Calculated properties

We ran rev-vdW-DF2 on CH3C(C)C(CH)(CH3)O adsorbed on Ru(0001) (remark: this method missed its lab check) and found that its E_f [CH4(g)/H2O(g)/H2(g) reference] is 4.86 eV.
When SiH4 adsorbed on Si-terminated tetragonal MoSi2(112) precovered with 19.4 Mo per nm² (1.24 nm² cell) is calculated with rev-vdW-DF2 (remark: the surface itself rearranges; it may split as it lands), the minimum bond length from adsorbed-species silicon to surface molybdenum is 2.60 Å, the minimum bond length from adsorbed-species hydrogen to surface molybdenum is 1.79 Å and the longest silicon-hydrogen bond length in the adsorbate is 1.88 Å.
We ran harmonic transition-state theory on optB88-vdW//rev-vdW-DF2 on splitting of chemisorbed CH2CHCHC into adsorbed CHCHCHC and a hydrogen adatom on Si-terminated C54-type TiSi2(111) (remark: the same calculation in rev-vdW-DF2 missed its lab check on barriers; the surface itself rearranges) and found that its log10 of the forward rate constant in s⁻¹ at 200 °C is 4.9, its log10 of the forward rate constant in s⁻¹ at 300 °C is 6.4, its log10 of the forward rate constant in s⁻¹ at 400 °C is 7.5 and its lg(k_rev/s⁻¹) at 300 °C, site-normalised, unit coverages is 7.1.
We ran DFT (r2SCAN) on the CTB on (111) in cubic GaSb (F-43m, No. 216) (rotation twin, n = 10×10²⁰ cm⁻³) (remark: not checked against measurements) and found that its fault energy per unit area is 16.5 mJ/m².
We ran DFT (r2SCAN) on Ti at the Σ5 symmetric tilt grain boundary on the (210) plane with [001] tilt axis in fcc Rh (area per solute atom of 0.81 nm²) (remark: not checked against measurements; the host has moments that may be an artifact) and found that its E_seg^FS (substitutional site in bulk Rh → most stable site on either fracture surface, negative = bound) is -0.30 eV.
We ran r2SCAN+rVV10 on H2O adsorbed on bare zinc-blende ZnS(110) (not dissociated, surface concentration 0.82E14 cm-2) and found that its min. d(O–Zn), adsorbate O to surface Zn is 2.11 Å, its shortest O-H···S hydrogen bond length, from adsorbate H to acceptor S is 2.49 Å and its largest change in O-H bond length on adsorption is 0.014 Å.
We ran DFT (r2SCAN) on an In atom (bonded to 5 O at 2.03 to 2.50 Å) in amorphous InGaZnO4 of low density (5.53 g/cm³) (defect-free, quenched sample 6) (remark: such values missed their lab check, which had only other elements; a learned potential made the glass) and found that its C_Q(¹¹⁵In) is 308 MHz and its quadrupolar asymmetry is 0.41.
When anion-substituted wurtzite Al0.67Sc0.33N with 4.17 C and 4.17 O atoms per 100 anion sites (fully relaxed Al32Sc16C2N44O2 supercell, one special quasi-random structure) is calculated with r2SCAN+rVV10 (remark: this method missed its lab check), the high-frequency relative permittivity ε_∞ perpendicular to c is 5.03 and the high-frequency dielectric constant parallel to the c axis is 5.39.
We ran PBE0-D3(BJ)//ωB97X-D3(BJ) on the gas-phase ion-pair formation e⁻ + iPr → CH3CH⁺ (rearranged) + CH3⁻ + e⁻ (parent molecule: isopropyl radical) (remark: not checked against measurements) and found that its thermochemical threshold at 0 K is 11.64 eV.
We ran optB88-vdW//rev-vdW-DF2 on splitting of Ir(CO)3* into co-products Ir(CO)2* and CO* on the (211) face of iridium (remark: this method puts whole depositions too far uphill) and found that its energy of reaction with all species adsorbed separately is -0.70 eV.
We ran hybrid DFT (HSE06) on S hopping between interstitial positions in β-Si3N4 (P6_3/m, No. 176) (path: the lowest for long-range travel along one line, charge 0) (remark: not checked against measurements) and found that its lowest principal value of the elastic dipole difference, saddle point minus orientation-averaged ground state (positive = expansive) is -13.1 eV, its ΔP_2 (ΔP_1 ≤ ΔP_2 ≤ ΔP_3), principal values of the saddle-point elastic dipole minus the orientation-averaged ground-state dipole, positive = expansive is -1.2 eV and its maximum eigenvalue of the elastic dipole difference P_saddle − ⟨P_gs⟩, with ⟨ ⟩ the average over orientations (positive = expansive) is 6.1 eV.
When the gas-phase electron-impact dissociative ionization SCl + e⁻ → Cl⁺ + S + 2e⁻ is calculated with B2GP-PLYP-D3(BJ)//ωB97X-D3(BJ) (remark: not checked against measurements), the thermochemical threshold at 0 K is 15.68 eV.
We ran r2SCAN+rVV10 on the reaction SiMe3Cl → C3H8ClSi* + H* (by C-H scission; SiMe3Cl = chlorotrimethylsilane) on clean W(110) (1.13 nm² surface unit cell) (remark: this method missed its lab check on barriers) and found that its barrier height measured from the adsorbed state is 0.57 eV and its E_TS relative to the separated reactants is -0.23 eV.
When surface decomposition of CH3NH* to CH2NH* + H* on the Si termination of TaSi2(10-12) is calculated with r2SCAN+rVV10//rev-vdW-DF2 (remark: not checked against measurements; the surface itself rearranges), the energy of reaction with all species adsorbed separately is 0.38 eV.
We ran r2SCAN+rVV10 with HSE06 band edges on a Ta interstitial in InAs (growth conditions chosen to minimise the dopant's formation energy, Ta chemical potential -0.6 eV referenced to the element) (remark: a lower state may be missing; an unsure finite-size correction; not checked against measurements) and found that its defect formation energy ΔH_D,q (q = +4, E_F = E_V) is 2.52 eV and its defect formation enthalpy with the Fermi energy at midgap is 3.38 eV.
We ran B3LYP-D4/C-PCM on the first transition state in the aqueous cleavage of the Ge-Ge bond of Ge(GeH3)(OH)2-GeH3 (a cluster model of germanium) by water (helped by ethylenediamine) (3 further explicit waters, etchant at 1 mol/L, associative path; at this point: Ge-O forms and H transfer) and found that its Ge–Ge distance to the leaving group is 2.444 Å, its unsigned wavenumber of the imaginary mode is 869 cm^-1, its interatomic distance r(Ge-O) for the developing bond is 2.203 Å and its ∠(forming bond, bond to LG) is 87 degrees.
When the reaction 1/2 H2(g) → H(surface) on initially bare wurtzite ZnO(10-10), after adsorbing 8.9 H per nm² (1.34 nm² cell) is calculated with r2SCAN+rVV10 (remark: not checked against measurements), the coverage-averaged reaction energy, 0 → this coverage is -0.32 eV and the mean energy of reaction for raising the coverage from 6.0 per nm² to this value is -0.48 eV.
When a complex of N replacing O and Mg replacing Si in α-quartz SiO2 (P3_221, No. 154) (charge +2, spin 1/2, about C1 symmetry, nucleus: O with 1 N at 1.47 Å, 1 Si at 1.70 Å and 1 Mg at 2.00 Å, 1.47 Å from the atom with the most spin) is calculated with DD-PBE0 on HSE06 geometries, the isotropic hyperfine parameter a for ¹⁷O is -7.36 MHz, the axial component of the ¹⁷O hyperfine tensor, (A∥ − A_iso)/2 is -10.8 MHz, the e²qQ/h for ¹⁷O is -10.8 MHz and the ∫(ρ↑ − ρ↓) dV over the atom's Voronoi cell is 0.043 electrons.
When substitutional Ti at the Si site 2.1 Å below the Ru/Si-terminated CsCl-type RuSi(110) surface is calculated with RPBE on rescaled rev-vdW-DF2 geometries (remark: the same calculation in rev-vdW-DF2 missed its lab check on pure metals), the substitutional energy of Ti at the Si site (μ_Ti and μ_Si from the pure solids) is -0.99 eV and the ΔE_seg (this site minus the equivalent site at 4.2 Å depth) is -0.13 eV.
We ran G0W0 from r2SCAN + r2SCAN relaxation energies on Ru on Hf's site in monoclinic HfO2 (P21/c) (remark: less sure for a partly filled d or f shell; the host's gap may be too narrow; not converged with the cell's size; not checked against measurements) and found that its (−/2−) double acceptor level above the valence band is 4.32 eV.
When the gas-phase dissociation MoCpH(CO)⁺ → MoH(CO) + Cp⁺ is calculated with ωB97M-V//ωB97X-D3(BJ) (remark: not checked against measurements), the dissociation energy D_0 is 5.62 eV.
When gaseous Sb4⁻ (doublet, anion of: tetraantimony) is calculated with ωB97X-D3(BJ), the harmonic frequency ω_1 (of 6 modes, lowest first) is 86 cm^-1, the harmonic frequency ω_2 (of 6 modes, lowest first) is 154 cm^-1, the harmonic frequency ω_3 (of 6 modes, lowest first) is 184 cm^-1, the harmonic frequency ω_4 (of 6 modes, lowest first) is 189 cm^-1, the harmonic frequency ω_5 (of 6 modes, lowest first) is 209 cm^-1 and the harmonic frequency ω_6 (of 6 modes, lowest first) is 267 cm^-1.
When Ni replacing Al in cubic In3AlAs4 (P-43m, No. 215) (atomically ordered alloy) is calculated with r2SCAN+rVV10 with HSE06 band edges (remark: this method missed its lab check on levels), the ZPL energy for hole capture by the -1 charge state is 0.55 eV, the Franck–Condon relaxation energy on hole trapping by the -1 charge state is 0.12 eV, the ⟨ħω⟩ (h⁺ capture, initial q = -1) is 18 meV, the lower limit on the Huang–Rhys factor for hole capture by a center of charge -1 is 6.4, the crossing-point barrier for nonradiative multiphonon hole capture by the center in charge state -1 is 0.41 eV and the photoluminescence linewidth at 300 K for recombination of a valence-band hole with the defect in charge state -1 is 0.19 eV.
We ran scalar-relativistic r2SCAN on an isolated neutral Si–Ti atom pair (lowest-energy electronic state found) and found that its energy of the HOMO with the atoms 0.15 Å apart is -5.30 eV, its energy of the HOMO with the atoms 0.2 Å apart is -4.76 eV, its energy of the HOMO with the atoms 0.25 Å apart is -4.18 eV, its energy of the HOMO with the atoms 0.3 Å apart is -3.77 eV, its energy of the HOMO with the atoms 0.35 Å apart is -3.02 eV and its energy of the HOMO with the atoms 0.4 Å apart is -3.38 eV.